r²SCAN+rVV10 and r²SCAN gives monoclinic Al4InAgTe8 (C2) a polaron effective mass m_p* (holes) of 0.71 mₑ. HSE06 gives In vacancy in In2GeSe (I-42d) (remark: further charges may be stable) a (1+/1-) CTL above the VBM of 0.48 eV and a (1+/1-) CTL below the CBM of 0.01 eV. HSE06 + SOC gives a germanium/Si0.90625Sn0.09375 heterostructure, coherently strained to (001)-oriented Si (remark: the electron barrier from the first layer into the second missed its lab check) a valence band offset of Ge with respect to Si0.90625Sn0.09375 of 0.737 eV. r2SCAN gives tetragonal AlPO4 (I-4) a highest linear electro-optical (Pockels) coefficient of 0.57 pm/V, a largest product of the cubed refractive index and the Pockels coefficient of 1.73 pm/V and a maximum electro-optic figure of merit n³r/ε (ε along the field) of 0.47 pm/V.